formula & space group & functional & remark & E$_{form}$ [eV per atom] \\
\hline
ZnLi$_2$Br$_4$ & I$\bar{4}$ & DFT-PBEsol & - & -1.37 \\
CoHf$_5$ & P4/mmm & DFT-PBEsol & - & -0.10 \\
Ga3AlAsP3 & Pmm2 & AM05 & - & -0.41 \\
Cs4TlI3Cl2 & P1 & DFT-PBEsol & - & -1.61 \\
LaSr$_2$NaTe$_4$ & P2/m & DFT-PBEsol & - & -1.53 \\
ZnNiPtLa & R3m & PET-OMat-S (machine-learned potential) & - & -0.66 \\
CuLuSrSe$_3$ & Cmcm & optB88-vdW & doubtful: it includes the strain energy of another functional's geometry & -1.59 \\
Pb$_3$SrO$_4$ & Pm & r²SCAN+rVV10 & - & -1.70 \\
Ir$_2$BaP$_2$ & I4/mmm & rev-vdW-DF2 & - & -0.86 \\
Pb3SnS4 & C2/m & hybrid DFT (HSE06) & - & -0.51 \\
PdCaSi & P4/nmm & MACE-MPA-0 (machine-learned potential) & - & -0.71 \\
Ga$_4$In$_2$PSb$_5$ & P3m1 & DFT-PBEsol & - & -0.10 \\